Task: estimate the r²SCAN result for MnFeP2 in #26.
Answer: net spin moment 0.5 Bohr magnetons per atom

Task: estimate the r²SCAN result for Na3Sb (sodium antimonide) in #25 (under 2 GPa pressure).
Answer: a-axis lattice constant 3.339 Å, b-axis lattice constant 5.286 Å, unit-cell parameter c 5.867 Å, crystal density 3.058 g/cm³, mean distance to the closest neighbouring atom 3.181 Å and shortest Sb–neighbor distance in the first coordination shell 3.146 Å
Experimentally, Na3Sb (hexagonal, P63/mmc) at ambient pressure has a density of 2.67 g/cm³ (calculated from crystal structure).

Task: estimate the revTPSS result for IrRhCo2 in #156.
Answer: net spin moment 0.9 Bohr magnetons per atom

Q: What does PBE give for In3GaN4 in Cm (+2.4% biaxial strain in the (001) plane)?
A: The distance from indium to the furthest atom in its first coordination sphere is 2.236 Å and the strain perpendicular to the (001) plane is -2.115 %.

Task: estimate the PBEsol result for RbAu3BrICl2 in P4/mmm.
Answer: average volume per atom 27 Å3/atom

Q: What does PET-MAD-S 1.6 (machine-learned potential) give for Sn3Si4Ge7 in R3m?
A: The E_f is 0.1 eV atom⁻¹.

Task: estimate the CHGNet 0.3.0 (machine-learned potential) result for CdSeO4 (cadmium selenate) in #63 (at the lattice parameters of MgSeO4) (remark: without LO-TO splitting).
Answer: highest phonon wavenumber at q = 0 (without LO–TO splitting) 893 cm-1

Task: estimate the SCAN result for tetragonal BaNi2As2 in #139.
Answer: average volume per atom 20 Å3/atom

Task: estimate the RPBE+D3 result for a sheet of Bi2Se2Te.
Answer: EA 4.7 eV

Q: What does r2SCAN+D3(BJ) give for trigonal Te in P3121 (+3% uniaxial strain along [1-100])?
A: The E(ε) − E(0) is 1.182 meV per atom and the uniaxial normal stress (compression negative) is 0.500 GPa.

Task: estimate the PBE+U result for Li3Fe4ZnO8 in #2.
Answer: E_f -1.9 eV atom⁻¹

Task: estimate the SevenNet-0 (machine-learned potential) result for Ba2ScTaO6 in #123.
Answer: average volume per atom 14 Å3/atom

Task: estimate the PBEsol result for LaBi2FeO6 in #146 (under 15 GPa pressure).
Answer: average volume per atom 13 Å3/atom

Task: estimate the PBEsol result for Mg3ZnF8 in #65.
Answer: average volume per atom 11 Å3/atom

Task: estimate the PET-OMat-S (machine-learned potential) result for HgMg3S3Se in #156.
Answer: polycrystalline shear modulus in the Voigt-Reuss-Hill approximation 17.14 GPa, Hill-averaged Young's modulus 46.20 GPa, elastic constant C11 74.34 GPa, elastic constant C12 42.04 GPa, elastic constant C13 35.65 GPa and elastic constant C33 79.89 GPa

Q: What does PBEsol give for a sheet of VHfS2Se2 (+2% uniaxial strain along a shortest lattice vector, other dimensions held)?
A: The density of electronic states g(E) within roughly 0.2 eV on either side of the Fermi level is 0.512 states/eV per atom, the spin polarisation in the vicinity of the Fermi level is 82.09 %, the maximum spin magnetic moment on a single atom is 1.078 μ_B, the E(ε) − E(0) is 2.876 meV per atom and the uniaxial stress (tension positive) is 1.396 N/m.

Task: estimate the GW (G₀W₀@PBE) result for HfSnS4 in #164 (ε_biax = +1.2% in the (0001) plane).
Answer: calculated smallest direct gap 2.614 eV

Q: What does PBEsol give for In4AlAs2Sb3 in #160?
A: The average volume per atom is 31 Å3/atom.

Task: estimate the PBE result for a 2D sheet of Ge2S3Se (at the lattice parameters of Sn2S3Se) (remark: doubtful).
Answer: VBM depth below vacuum 6.5 eV

Q: What does SevenNet-l3i5 (machine-learned potential) give for Hf3Nb4C3N4 in #8?
A: The E_f is -1.1 eV atom⁻¹.

Task: estimate the PET-OMat-S (machine-learned potential) result for Pt3In3Sn2 in #6.
Answer: softest optical mode frequency at q = 0 (negative if unstable) 43.46 cm-1

Task: estimate the PBE+SOC result for RbKH2 in #123.
Answer: softest optical mode frequency at q = 0 (negative if unstable) 69.49 cm-1

Q: What does r²SCAN give for MoSnO4 in #65?
A: The maximum spin magnetic moment on a single atom is 1.633 μ_B.

Q: What does r²SCAN give for dyscrasite (Ag3Sb) in #25?
A: The density of electronic states g(E) within roughly 0.2 eV on either side of the Fermi level is 0.284 states/eV per atom and the average Fermi velocity is 8.805 10⁵ m/s.

Task: estimate the PBEsol result for VNbO4 in #65.
Answer: distance from oxygen to the furthest atom in its first coordination sphere 2.004 Å

Q: What does r²SCAN give for rock-salt sodium iodide?
A: The a-axis lattice constant is 6.451 Å, the crystal density is 3.709 g/cm³ and the mean distance to the closest neighbouring atom is 3.225 Å.
In the lab, it shows a = 6.473 Å (rocksalt, 298 K) and a density of 3.67 g/cm³ (nominal density).

Q: What does MACE-MPA-0 (machine-learned potential) give for FeNiB in #38?
A: The bulk modulus K is 225 GPa.

Q: What does r2SCAN+rVV10 give for W2MoReS8 in #156 (ε_biax = -2.4% in the (0001) plane)?
A: The density of electronic states g(E) within roughly 0.4 eV on either side of the Fermi level is 0.209 states/eV per atom.

Q: What does LDA give for Si2C (disilicon carbide) in #156 (under 2 GPa pressure)?
A: The density of electronic states g(E) within roughly 0.4 eV on either side of the Fermi level is 0.151 states/eV per atom.

Q: What does PBEsol give for Ba2Sn3 in Immm (+1.6% biaxial strain in the (010) plane)?
A: The a-axis lattice constant is 5.114 Å, the b-axis lattice constant is 6.455 Å, the unit-cell parameter c is 10.67 Å, the crystal density is 5.946 g/cm³, the mean distance to the closest neighbouring atom is 3.267 Å and the shortest Ba–neighbor distance in the first coordination shell is 3.617 Å.

Task: estimate the PBE+D3 result for 6H-ZnS in P63mc (started as P63mc (form 2)).
Answer: ΔE relative to P63mc (form 1) -0.33 meV per atom

Task: estimate the HSE03 result for Y2ScInN4 in I4/mmm.
Answer: calculated band gap 1.2 eV